wurtzite-type GaN with boron substituted on 6.25% of the cation sites (zero pressure, single Ga$_{45}$B$_{3}$N$_{48}$ SQS realization, uniform (no nucleation or domain walls) switching through the layered hexagonal structure) was studied in r²SCAN+rVV10, where its spontaneous polarization (half the charge switched along c) equals 137.6 μC/cm², its mean travel of the anions relative to the cations equals 1.262 Å and its effective charge of an anion over its travel equals -2.97 e.
The Cu$_\text{Hf}$ defect in m-HfO$_{2}$ (total magnetization (μB): 2 for q = -1, 1 for q = -2, metastable minimum for q = -1) was studied in HSE (remark: the host also self-traps holes; from an extrapolated curve; such barriers missed their lab check, and real ones can be far lower), where its classical capture barrier from the configuration-coordinate curves (hole capture at charge -2) equals 0.00 eV and its Marcus capture barrier (hole capture at charge -2) equals 0.00 eV.
Within r²SCAN-D4//ωB97X-D3(BJ), the gas-phase dissociative electron attachment e⁻ + Rh(MeCp)(cod) → Rh(MeCp)⁻ + cod (cod: 1,5-cyclooctadiene) (remark: not checked against measurements) is found to have a thermochemical threshold energy at 0 K of 3.20 eV.
The etch step (*Si)3SiH + H2O2(g) → (*Si)2SiH(OH) + *Si(OH) (H2O2 breaking the Si-Si back bond) on (111) surface of silicon with one H atop every top-layer Si atom (1.15 nm^2 surface supercell) was studied in RPBE//r²SCAN+rVV10 (remark: not checked against measurements), where its adsorption energy before reaction (negative if bound) equals 0.16 eV and its reaction energy (from the separated reactants to the product) equals -2.43 eV.
Within vdW-DF2, InCp adsorbed on bare Cu(111) (adsorbed without dissociation, 1.14/nm²) is found to have a shortest bond from adsorbate In to surface Cu of 2.87 Å.
the gas-phase reaction [BaCl2]2 → 2 BaCl2 was studied in PBE0-D3(BJ) (remark: not checked against measurements), where its dissociation enthalpy at 298 K equals 219.6 kJ/mol and its reaction entropy at 298 K and 1 bar equals 176 J/(mol K).
a 2-atom W cluster on bare CoSi2(111), ending in a Si-Co-Si trilayer was studied in r²SCAN+rVV10 (remark: this method missed its lab check; reactions weren't searched for, so a lower one may exist), where its energy of a form that breaks surface bonds, relative to the lowest intact form equals -1.50 eV.
one Pt atom on suspended single-layer 1H-MoSe$_{2}$ with one O substituting for Se on the upper side (at the transition state for crossing the sheet) was studied in r²SCAN+rVV10, where its deformation energy of the sheet equals 5.55 eV.
A C atom (in C3H10HfNO2; bonded to 3 H and C) of the adsorbed product of the step O-Hf(NEtMe)2(OH)* + H2O → O-Hf(NEtMe)(OH)2* + HNEtMe (earlier: Hf(NEtMe)4 binds at O-H and loses NEtMe as HNEtMe, then H2O replaces the grafted group's NEtMe with OH, releasing HNEtMe) on α-cristobalite SiO$_{2}$(101) slab with single (Q3) silanols at a coverage of 4.9 nm⁻² (surface coverage 0.61 nm⁻²) was studied in r²SCAN ΔSCF on r²SCAN+rVV10 geometries (remark: its lab check passed, but had no case like this; the product may have lower forms), where its core-level C 1s binding energy (from the vacuum level of the adsorbate-free surface, calibrated to one measured line) equals 290.30 eV.
Within r²SCAN, the symmetric Σ57 (774) tilt boundary about [1$\bar{1}$0] in bcc-Mo (remark: not checked against measurements) is found to have a work of separation of 4.34 J/m².
A surface Ru atom (bonded to O and 9 Ru, and to C of the adsorbate; 1.1 Å below the adsorbate-free surface's top heavy atom; one of 2 alike) beside intact adsorbed CH3 on O(2×2)/Ru(0001) surface with hcp-site O at 1/4 ML coverage (surface coverage 0.99 nm⁻²) was studied in r²SCAN on r²SCAN+rVV10 geometries, where its Bader charge of Ru (ground state) equals 0.30 e and its Bader charge of Ru (with the core hole, counting its charge) equals -0.01 e.
CH$_{2}$CHCH* → CHCHCH* + H* on the Al-terminated RuAl(100) surface was studied in r²SCAN+rVV10//rev-vdW-DF2 (remark: not checked against measurements), where its reaction energy (each species adsorbed separately) equals 0.24 eV.
Within B2GP-PLYP-D3(BJ)//ωB97X-D3(BJ), e + BiO → Bi+ + O- + e (ion-pair production, gas phase) (remark: not checked against measurements; an atom's spin-orbit lowering may be too small) is found to have a thermochemical threshold energy at 0 K of 9.63 eV.
Within HSE, an O vacancy with added H and OH near the interface of amorphous SiO2 on amorphous InGaZnO4 (model 2) (1.7 Å into the amorphous SiO2 from interface 1) (remark: one site in one model; shallow levels aren't counted; a lower structure may be missing) is found to have a stable charge across the gap of amorphous InGaZnO4 of 0.00 e.
The reaction HfBr4* → Hf vacancy + HfBr4(g) at a top Hf atom (originally bonded to 6 F) on HfF$_{4}$(100) surface (1.52 nm^2 surface supercell) was studied in rev-vdW-DF2//r²SCAN+rVV10 (remark: not checked against measurements; a state may be metastable), where its desorption energy of the etch product equals 1.40 eV.
fluorine atom occupying an interstitial hole at the (011) twin grain boundary in MnP-type NiSi (solute coverage of one atom per 0.66 nm²) was studied in RPBE (remark: not checked against measurements), where its Rice-Wang change in the work of separation per solute atom (negative if embrittling) (solute at its most stable site on either fracture surface) equals -4.70 eV.
Within r²SCAN+rVV10//rev-vdW-DF2, the reaction cyclo[CH2CH2CH2CHCHCH]* → chd* + H* on Si-terminated Mo5Si3(110) (chd: 1,3-cyclohexadiene) (remark: not checked against measurements) is found to have a reaction energy (each species adsorbed separately) of -0.39 eV.
Within PBEsol + transition-state theory with r²SCAN vibrations, the Mo adatom on Mo/Si-terminated A15 Mo3Si(211) (without reconstruction, thermodynamically most stable termination) (remark: the same calculation in r2SCAN missed its lab check on pure metals' adatoms; this ideal face wouldn't be stable in equilibrium) is found to have a log10 of the defect's own diffusion coefficient in cm²/s at 300 °C (across [01-1]) of -15.5, a log10 of the surface mass-transport diffusivity δD in cm³/s at 100 °C (across [01-1], stoichiometric crystal) of -41.9, a log10 of the surface mass-transport diffusivity δD in cm³/s at 300 °C (across [01-1], stoichiometric crystal) of -30.8 and a log10 of the surface mass-transport diffusivity δD in cm³/s at 400 °C (across [01-1], stoichiometric crystal) of -27.7.
gaseous COBr (name: bromooxocarbon) was studied in PBE0-D3(BJ)//ωB97X-D3(BJ) (remark: not checked against measurements), where its vertical ionization energy equals 10.30 eV, its vertical electron affinity equals 2.09 eV, its adiabatic electron affinity (the anion is in loosely held pieces) equals 3.20 eV and its anion vertical detachment energy (the anion is in loosely held pieces) equals 3.39 eV.
a single interstitial Sc atom in a-Si$_{3}$N$_{4}$ (averaged over the lowest-energy site in each cell) was studied in HSE06 on r²SCAN geometries (remark: not checked against measurements; a learned potential made the glass; the guest binds to a flaw of the glass in some cells), where its transition level above valence band (+3/+1) equals 1.56 eV.
vacancy-compensated Eu-doped Pca2₁ Hf$_{0.5}$Zr$_{0.5}$O$_{2}$, Eu on 6.25% of cation sites and vacancies on 1.56% of O sites (no applied stress, one SQS realization with cell contents Hf$_{15}$Zr$_{15}$Eu$_{2}$O$_{63}$) was studied in DFT-LDA (remark: not checked against measurements), where its Hill bulk modulus equals 221 GPa and its Hill shear modulus equals 104 GPa.
AlMe2Cl adsorbed on fluorinated β-Ga2O3(010), with 2.9 terminal F and 8.7 bridging F per nm² (coverage 0.73 per nm², reacted: split into AlCH3 (on F and O), CH3 (on Ga) and Cl (on Ga), 1 Al-C and 1 Al-Cl bonds opened) was studied in RPBE-D3//r²SCAN+rVV10 (remark: not checked against measurements; counts from the monomer, though the vapour can be largely dimers; the surface is metastable, as it has a lower form; other products may be lower), where its reactive adsorption energy from the gas (negative if exothermic) equals -2.74 eV.
Cl on Sc's site in Al2Sc [Fd-3m] was studied in r²SCAN (remark: not checked against measurements), where its formation energy relative to that of Cl's most stable site (extreme Al-rich limit, where a native defect costs no energy) equals 0.00 eV, its formation energy relative to that of Cl's most stable site (extreme Sc-rich limit, where a native defect costs no energy) equals 1.94 eV and its formation energy relative to that of Cl's most stable site (chemical potentials midway between their two extremes) equals 0.35 eV.
the CFCl + Cl⁻ channel of DEA to gaseous CFCl$_{2}$ was studied in r²SCAN-D4//ωB97X-D3(BJ) (remark: not checked against measurements), where its thermochemical threshold energy at 0 K equals -0.75 eV.
Within ωB97M-V/C-PCM//B3LYP-D4, the reaction CH$_{3}$C(O)OOH + GeH$_{2}$F(GeH$_{3}$) → CH$_{3}$COOH + GeHF(OH)(GeH$_{3}$) in aqueous solution (undissociated solutes at 1 mol L⁻¹ in pure water, no explicit solvent molecules) (remark: checked against only a few measurements) is found to have a Gibbs energy of reaction at 25 °C of -370.3 kJ/mol.
A full inhibitor layer of 1,3-dimethylimidazol-2-ylidene (bound by IMe → C5H7N2* + ½ H2) on W(110) (clean surface) (grafting density 3.4 molecules/nm², 1.48 nm² simulation cell) was studied in rev-vdW-DF2//r²SCAN+rVV10 (remark: r2SCAN+rVV10 missed its lab check on layers' densities and losses; the full layer is bonded otherwise than a lone molecule), where its mean reaction energy per molecule equals -2.29 eV and its reaction energy of putting back the most weakly held molecule equals -1.72 eV.
silver incorporated at one lattice site of the silicon plane that terminates the (112) surface of tetragonal MoSi$_{2}$ was studied in r²SCAN+rVV10 on rescaled rev-vdW-DF2 geometries (remark: the same calculation in rev-vdW-DF2 missed its lab check on pure metals), where its substitution energy (Ag taken from solid Ag, Si returned to solid Si) equals 0.85 eV and its segregation energy (from the like site 4.4 Å deep, negative if this site is favored) equals -2.36 eV.
Within r²SCAN, 3C-SiC (F-43m) with B on 6.25% of the C sites (3.0×10²¹ cm⁻³) (periodic array of neutral dopants, at the undoped r2SCAN lattice, no spin-orbit coupling) (remark: not checked against measurements; the Fermi level is uncertain) is found to have a Fermi level below the valence band edge of 0.195 eV and a Fermi level below the conduction band edge of 1.601 eV.
Ir/1H-MoS$_{2}$ free-standing monolayer with a four-S vacancy cluster made of two adjacent empty columns (one Ir atom) was studied in r²SCAN+rVV10 (remark: not checked against measurements; assumes that the spin changes freely; leaving the opening costs more), where its barrier to pass through the sheet from its deepest site equals 0.82 eV.
an isolated neutral Ne–Cd atom pair (lowest unrestricted SCF solution located) was studied in scalar-relativistic r²SCAN, where its expectation value of S² (0.5 Å apart) equals 2.04, its expectation value of S² (0.6 Å apart) equals 2.01, its expectation value of S² (0.7 Å apart) equals 2.04, its expectation value of S² (0.8 Å apart) equals 2.03, its expectation value of S² (0.9 Å apart) equals 2.01 and its expectation value of S² (1 Å apart) equals 2.00.
vacant O site near the boundary between non-crystalline Al$_{2}$O$_{3}$ and non-crystalline InGaZnO$_{4}$ (2.4 Å into the amorphous InGaZnO4 from interface 1, total charge 0, reaction: the O vacancy + H2 → 2 H on its cations) was studied in HISS (remark: one path at one site in one model; the reactants have a lower arrangement; not checked against measurements), where its energy of the initial state relative to the neutral site alone and H2 in the gas equals 1.04 eV.
Within r²SCAN+rVV10, oxygen-deficient La-doped rutile TiO$_{2}$ (2 Ti-site La and 1 O vacancy in 8 f.u.) (most energetically favorable configuration examined, (110) film epitaxially constrained to the SnO$_{2}$ lattice, symmetry P1) (remark: not checked against measurements; the rutile cell is probably only metastable; the rutile cell is partly reconstructed; for one orientation of the dopants) is found to have an effective coordination number of La of 6.2, a largest displacement of La from its ideal site of 0.72 Å and a largest displacement of O from its ideal site of 0.90 Å.